Formula & Symmetry & Case & Method & Remark & Result \\
\hline
rhombohedral perovskite lanthanum aluminium oxide & - & point defect Ge_Al, minimum-energy configuration at every charge state & r²SCAN & rough, as the host's stress is far from linear; not checked against measurements & relaxation volume (charge +1, Fermi level at the valence band top) 1.7 Å³; relaxation volume (charge +1, Fermi level at the conduction band bottom) 0.7 Å³; slope of the formation energy with tensile biaxial strain in the (001) plane (charge +1, Fermi level at the valence band top) -36 meV/%; slope of the formation energy with tensile strain under uniaxial stress along [100] (charge +1, Fermi level at the valence band top) -8 meV/% \\
the reaction AlH2(CH3)* → AlH(CH3)* + H* on Al-terminated θ-CuAl2(001) & - & - & optB88-vdW//rev-vdW-DF2 & this method puts whole depositions too far uphill & reaction energy (each species adsorbed separately) 0.13 eV \\
amorphous In-Ga-Zn oxide (In:Ga:Zn = 3:2:1) & - & O atom (neighbours Ga at 1.87 Å (which has 3 O), Zn at 1.91 Å (4 O), Zn at 1.98 Å (4 O), In at 2.44 Å (6 O); 3.86 Å from the defect) at an O vacancy (charge +1; the missing O was bonded to 1 In and 2 Ga; nearest metals In at 2.1 Å, Ga at 2.2 Å, Ga at 2.4 Å, Ga at 3.2 Å and In at 3.8 Å) & HSE06 on r²SCAN geometries & not checked against measurements; a learned potential made the glass; this form is never the stable one in HSE06 & isotropic ¹⁷O hyperfine coupling -39.2 MHz; principal ¹⁷O hyperfine value (smallest in size) -29.8 MHz; principal ¹⁷O hyperfine value (middle in size) -30.3 MHz; principal ¹⁷O hyperfine value (largest in size) -57.6 MHz \\
isolated Cu atom on a suspended pristine 1H-WS₂ monolayer & - & - & RPBE on r²SCAN+rVV10 geometries & not checked against measurements & barrier to pass through the sheet from where it lands 5.04 eV \\
beta-Si3N4 & P63/m & interstitial C, charge +2, Cs symmetry, local vibrational mode: the highest of 2, an asymmetric N-C-N stretch & RPBE at r²SCAN's lattice & the structure may be metastable in r2SCAN & harmonic wavenumber 1234 cm-1 \\
cleavage of iodine from surface-bound SiCl₂I₂, with SiCl₂I and I both staying adsorbed, on tetragonal MoSi₂(112) terminated by silicon & - & - & harmonic transition-state theory on RPBE//rev-vdW-DF2 & an adsorbate has partly split; the reactant is unbound in this method, so this means little & log10 of the forward rate constant in s⁻¹ (200 °C) 12.4; log10 of the forward rate constant in s⁻¹ (300 °C) 12.4; log10 of the forward rate constant in s⁻¹ (400 °C) 12.4 \\
bare Mo(110) & - & surface Mo atom (bonded to 10 Mo, and to 2 C and Mo of the adsorbate; 0.1 Å above the adsorbate-free surface's top heavy atom) beside the adsorbed product of the step Mo(CO)6 → Mo(CO)5* + CO*, coverage 0.89 per nm² & r²SCAN+rVV10 & the product may have lower forms & shortest bond length Mo-Mo 2.60 Å; longest bond length Mo-Mo 3.41 Å; shortest bond length Mo-C (to the adsorbate) 2.12 Å; longest bond length Mo-C (to the adsorbate) 2.20 Å; bond length Mo-Mo (to the adsorbate) 2.63 Å \\
4H-SiC (P63mc) with Te on 2.78% of the C sites (1.3×10²¹ cm⁻³) & - & periodic array of neutral dopants, site beside 4 Si (hexagonal), at the undoped r2SCAN lattice, site symmetry m, no spin-orbit coupling & r²SCAN & not checked against measurements; another form is close in energy, and other methods may prefer it; the conduction band edge is ill-defined & shift on doping of the lowest level into which the conduction band edge splits -0.732 eV; spectral weight of the lowest level into which the conduction band edge splits 33 %; shift on doping of the second-lowest level into which the conduction band edge splits -0.079 eV; spectral weight of the second-lowest level into which the conduction band edge splits 47 %; shift on doping of the third-lowest level into which the conduction band edge splits 0.414 eV; spectral weight of the third-lowest level into which the conduction band edge splits 10 % \\
hydroxylated α-Al2O3(0001), with 15.3 bridging OH per nm² & - & band of the rock of CH3 bonded to Si (the 2nd highest in wavenumber of 3 such; 2 modes per cell) at the reacting site after the step O-H* + SiMe3(NMe2) → O-SiMe3* + HNMe2, 1.4 nm² cell & r²SCAN+rVV10 & such values missed their lab check in r2SCAN+rVV10; the product may have lower forms & harmonic wavenumber of the band's lowest mode 754 cm-1; harmonic wavenumber of the band's highest mode 776 cm-1 \\
gaseous Hf(OiPr)3 & - & name: triisopropoxohafnium & ωB97M-V//ωB97X-D3(BJ) & - & change in the cation's energy on relaxing from the neutral's geometry -0.35 eV; change in the anion's energy on relaxing from the neutral's geometry -0.02 eV \\
gas-phase reaction TiCl4 + H2S → TiCl3(SH) + HCl & - & - & transition-state theory on ωB97M(2)//PBE0-D3(BJ) & not checked against measurements; the barrier from the reactants' complex may be much higher & log10 of the rate per molecule in s⁻¹ under 100 Pa of the co-reactant (200 °C) -7.0; log10 of the rate per molecule in s⁻¹ under 100 Pa of the co-reactant (300 °C) -5.2; log10 of the rate per molecule in s⁻¹ under 100 Pa of the co-reactant (400 °C) -3.9 \\
2×1-reconstructed Ge(100) with each dimer atom terminated by one H & - & reaction Ge-H* + SiMe3(NMe2) → Ge-NMe2* + SiHMe3 (ligand's swap with surface hydrogen), in-plane supercell area 1.28 nm² & ωB97M-V//r²SCAN+rVV10 & not checked against measurements & adsorption energy before reaction (negative if bound) -0.51 eV; reaction energy (from the separated reactants to the separated products) 0.37 eV; reaction energy (from the separated reactants to the adsorbed products, before desorption) -0.01 eV; desorption energy of the gaseous product 0.38 eV \\
gaseous Ru(CH3)Cp(CO)2 & - & - & PBE0-D3(BJ) & - & dipole moment 3.34 D; HOMO energy -6.70 eV; computed HOMO-LUMO gap 6.01 eV; zero-point energy 365.4 kJ/mol; standard entropy at 298 K 435 J/(mol K) \\
stack of Al2O3 on In-terminated InAs(001) & - & interface 2, the lower cation-terminated (001) face of InAs against Al2O3 & r²SCAN & one small model of the interface; the same calculation in HSE06 missed its lab check & valence band offset (VBM of InAs less that of amorphous Al2O3) 1.25 eV; conduction band offset (CBM of amorphous Al2O3 less that of InAs) 3.14 eV \\
amorphous phase of In-Ga-Zn-O with 1:3:6 cation stoichiometry & - & O atom (bonded to 1 Ga and 3 Zn; 3.96 Å from the defect) at an O vacancy (charge 0; the missing O was bonded to 1 In, 1 Ga and 1 Zn; nearest metals Ga at 1.7 Å, In at 1.8 Å, Zn at 2.5 Å, Zn at 3.3 Å and Zn at 3.5 Å) & LAK on r²SCAN geometries & such values missed their lab check; a learned potential made the glass & quadrupole coupling C_Q of ¹⁷O -1.27 MHz \\
Si_3≡Si• centre near the interface of SiO₂ on Si₀.₇₅Ge₀.₂₅(001) strained to Si & - & 0.8 Å into the Si0.75Ge0.25 from interface 2, total charge 0, reaction: Si• + NH3 → Si-NH2 + H & r²SCAN+rVV10 & one path at one site in one model; the bonds that change differ from those named; the released atom ends up bonded, not free; the products have a lower arrangement; not checked against measurements & energy of the final state relative to the neutral dangling bond alone and NH3 in the gas 0.17 eV \\
dissociative electron capture by Nb(OH)₄ in the gas phase giving Nb(OH)₃ + OH⁻ & - & - & CCSD(T)//ωB97X-D3(BJ) & not checked against measurements; a ground state's spin is unsure & thermochemical threshold energy at 0 K 2.62 eV \\
Nb/1H-WSe₂ monolayer with one upper-face Se monovacancy (one Nb atom, no substrate) & - & - & rev-vdW-DF2 on r²SCAN+rVV10 geometries & the same calculation in r2SCAN+rVV10 missed its lab check; the top is a crossing of two electronic states & energy relative to the free atom (at the transition state for passing through) -1.76 eV; energy relative to an adatom on the pristine sheet (at the transition state for passing through) 0.22 eV \\
AlMe3 adsorbed on dried amorphous SiO2, with strained, exposed Si and 1.4 free OH per nm² & - & intact molecule, surface coverage 0.69 nm^-2 & ωB97M-V//r²SCAN+rVV10 & the same calculation in r2SCAN+rVV10 missed its lab check; partly dissociated, with a bond stretched by over 18%; one small patch, and a learned potential made the glass; counts from the monomer, though the vapour can be largely dimers; the surface is metastable, as it has a lower form; at best metastable, as a reacted form is lower in r2SCAN+rVV10 & adsorption energy (negative if bound) -1.48 eV \\
gas-phase reaction Ru(cyclo[CHCHCHCHN])(EtCp) + Si(OH)4 → Ru(cyclo[CHCHCHCHN])(OSi(OH)3) + EtCpH & - & second reactant: a molecular model of a silanol, in a model with no Si-H; surface modeled: silica; EtCpH: 1-ethylcyclopentadiene & ωB97M-V//ωB97X-D3(BJ) & not checked against measurements; the saddle lies below the separated products & activation enthalpy at 298 K (from separated reactants, singlet path) 176.3 kJ/mol \\
the gas-phase reaction Cu(NEtMe) → Cu(NHMe) + C2H4 & - & - & PBE0-D3(BJ) & not checked against measurements & activation enthalpy at 298 K (one step) 208.5 kJ/mol; activation entropy at 298 K and 1 bar (one step) -6 J/(mol K) \\
splitting of surface-bound OH into adsorbed hydrogen and oxygen atoms on Rh(111) & - & - & r²SCAN+rVV10//rev-vdW-DF2 & not checked against measurements; the slab's lower magnetic state isn't used & reaction energy (each species adsorbed separately) -0.29 eV \\
amorphous oxide of In and Zn in the atomic ratio 1:1 & - & O atom (bonded to 3 In and 1 Zn at 1.98 to 2.34 Å), pristine, quenched model 4 & r²SCAN with semicore states & such values missed their lab check; a learned potential made the glass & quadrupole coupling C_Q of ¹⁷O 2.78 MHz \\
rutile tin(IV) oxide & P4₂/mnm, No. 136 & point defect N_O, charge +3, spin 1, about C1 symmetry, nucleus: O with 1 N at 1.27 Å and 2 Sn at 2.30 to 2.31 Å, 1.27 Å from the atom with the most spin & r²SCAN on HSE06 geometries & this charge is never the stable one & quadrupole coupling eQVzz/h of ¹⁷O -8.57 MHz; net spin on the atom (in its Voronoi cell) 0.435 electrons \\